With r2SCAN+rVV10, we obtain for wurtzite AlN alloyed with Y at 33.3% of the cation sites (film orientation (0001), -1% biaxial strain, Al$_{32}$Y$_{16}$N$_{48}$ simulation cell, one quasi-random structure) (remark: this method missed its lab check) a thickness coupling coefficient kt² of 11.5 %.
Calculations on wurtzite-structure ZnO containing 8.33 at.% lithium and 8.33 at.% gallium relative to total cations (fully relaxed Zn$_{40}$Li$_4$Ga$_4$O$_{48}$ supercell, one special quasi-random structure) with r2SCAN+rVV10 (remark: not checked against measurements) yield a thickness coupling coefficient kt² of 9.5 %.
Calculations on wurtzite-structure AlN containing 33.3 at.% magnesium and 16.7 at.% vanadium relative to total cations (fully relaxed Al$_{24}$Mg$_{16}$V$_8$N$_{48}$ supercell, one special quasi-random structure) with HSE06 (remark: the same calculation in r2SCAN+rVV10 missed its lab check; functionals disagree widely) yield a thickness coupling coefficient kt² of 15.7 %.
Calculations on wurtzite GaN with Zn on 16.7% of the cation sites and Si on 16.7% of the cation sites ((0001) film at -2% biaxial strain, one quasi-random Ga32Zn8Si8N48 cell) with r2SCAN (remark: not checked against measurements) yield a thickness coupling coefficient kt² of 0.5 %.
With r2SCAN+rVV10, we obtain for wurtzite GaN with La on 33.3% of the cation sites ((0001) film at +1% biaxial strain, one quasi-random Ga32La16N48 cell) (remark: not checked against measurements) a thickness coupling coefficient kt² of 4.1 %.
Calculations on wurtzite-structure GaN containing 8.33 at.% magnesium and 8.33 at.% hafnium relative to total cations (film orientation (0001), -2% biaxial strain, Ga$_{40}$Mg$_4$Hf$_4$N$_{48}$ simulation cell, one quasi-random structure) with r2SCAN+rVV10 (remark: not checked against measurements) yield a thickness coupling coefficient kt² of 2.1 %.
Calculations on Be-substituted wurtzite GaN, 12.5% on cation sites, with 4.17% of N sites vacant to compensate (fully relaxed Ga$_{42}$Be$_6$N$_{46}$ supercell, one special quasi-random structure) with LDA (remark: not checked against measurements) yield a thickness coupling coefficient kt² of 1.7 %.
Calculations on wurtzite-structure AlN containing 25 at.% magnesium and 8.33 at.% tungsten relative to total cations (fully relaxed Al$_{32}$Mg$_{12}$W$_4$N$_{48}$ supercell, one special quasi-random structure) with HSE06 (remark: the same calculation in r2SCAN+rVV10 missed its lab check) yield a thickness coupling coefficient kt² of 11.1 %.
Calculations on wurtzite GaN alloyed with Sb at 8.33% of the cation sites (fully relaxed Ga$_{44}$Sb$_4$N$_{48}$ supercell, one special quasi-random structure) with LDA (remark: not checked against measurements) yield a thickness coupling coefficient kt² of 0.0 %.
With HSE06, we obtain for wurtzite-structure GaN containing 12.5 at.% magnesium and 12.5 at.% hafnium relative to total cations (fully relaxed Ga$_{36}$Mg$_6$Hf$_6$N$_{48}$ supercell, one special quasi-random structure) (remark: not checked against measurements) a thickness coupling coefficient kt² of 7.1 %.
With r2SCAN, we obtain for wurtzite ZnO alloyed with Be at 8.33% of the cation sites (film orientation (0001), -2% biaxial strain, Zn$_{44}$Be$_4$O$_{48}$ simulation cell, one quasi-random structure) (remark: not checked against measurements) a thickness coupling coefficient kt² of 4.2 %.
With r2SCAN+rVV10, we obtain for wurtzite GaN alloyed with Y at 33.3% of the cation sites (film orientation (0001), +2% biaxial strain, Ga$_{32}$Y$_{16}$N$_{48}$ simulation cell, one quasi-random structure) (remark: not checked against measurements) a thickness coupling coefficient kt² of 13.5 %.
Calculations on wurtzite-structure AlN containing 25 at.% zinc and 25 at.% germanium relative to total cations (fully relaxed Al$_{24}$Zn$_{12}$Ge$_{12}$N$_{48}$ supercell, one special quasi-random structure) with HSE06 (remark: the same calculation in r2SCAN+rVV10 missed its lab check) yield a thickness coupling coefficient kt² of 2.7 %.
With LDA, we obtain for wurtzite AlN with Er on 8.33% of the cation sites (stress-free, one quasi-random Al44Er4N48 cell) (remark: the same calculation in r2SCAN+rVV10 missed its lab check) a thickness coupling coefficient kt² of 10.4 %.
Calculations on wurtzite Al$_{0.67}$Sc$_{0.33}$N alloyed with B at 8.33% of the cation sites (film orientation (0001), -1% biaxial strain, Al$_{28}$Sc$_{16}$B$_4$N$_{48}$ simulation cell, one quasi-random structure) with PBEsol (remark: the same calculation in r2SCAN+rVV10 missed its lab check) yield a thickness coupling coefficient kt² of 11.5 %.
With LDA, we obtain for wurtzite GaN with Sc on 37.5% of the cation sites (stress-free, one quasi-random Ga30Sc18N48 cell) (remark: not checked against measurements) a thickness coupling coefficient kt² of 12.6 %.
With r2SCAN, we obtain for wurtzite-structure GaN containing 16.7 at.% zinc and 16.7 at.% hafnium relative to total cations (film orientation (0001), +2% biaxial strain, Ga$_{32}$Zn$_8$Hf$_8$N$_{48}$ simulation cell, one quasi-random structure) (remark: not checked against measurements) a thickness coupling coefficient kt² of 12.4 %.
Calculations on wurtzite GaN with Mg on 16.7% of the cation sites and Ti on 16.7% of the cation sites (stress-free, one quasi-random Ga32Mg8Ti8N48 cell) with PBEsol (remark: not checked against measurements) yield a thickness coupling coefficient kt² of 3.9 %.
With PBEsol, we obtain for wurtzite GaN alloyed with Sc at 25% of the cation sites (film orientation (0001), -3% biaxial strain, Ga$_{36}$Sc$_{12}$N$_{48}$ simulation cell, one quasi-random structure) (remark: not checked against measurements) a thickness coupling coefficient kt² of 1.3 %.
Calculations on wurtzite GaN with Ca on 25% of the cation sites and Sn on 25% of the cation sites (stress-free, one quasi-random Ga24Ca12Sn12N48 cell) with HSE06 (remark: not checked against measurements) yield a thickness coupling coefficient kt² of 5.7 %.
With r2SCAN, we obtain for wurtzite-structure GaN containing 8.33 at.% magnesium and 8.33 at.% silicon relative to total cations (film orientation (0001), -2% biaxial strain, Ga$_{40}$Mg$_4$Si$_4$N$_{48}$ simulation cell, one quasi-random structure) (remark: not checked against measurements) a thickness coupling coefficient kt² of 0.6 %.
With r2SCAN, we obtain for wurtzite GaN with Ca on 16.7% of the cation sites and Nb on 8.33% of the cation sites (stress-free, one quasi-random Ga36Ca8Nb4N48 cell) (remark: not checked against measurements) a thickness coupling coefficient kt² of 3.2 %.
With PBEsol, we obtain for wurtzite-structure AlN containing 4.17 at.% zinc and 4.17 at.% titanium relative to total cations (fully relaxed Al$_{44}$Zn$_2$Ti$_2$N$_{48}$ supercell, one special quasi-random structure) (remark: the same calculation in r2SCAN+rVV10 missed its lab check) a thickness coupling coefficient kt² of 7.8 %.
With r2SCAN, we obtain for wurtzite AlN with La on 8.33% of the cation sites (stress-free, one quasi-random Al44La4N48 cell) (remark: the same calculation in r2SCAN+rVV10 missed its lab check) a thickness coupling coefficient kt² of 5.9 %.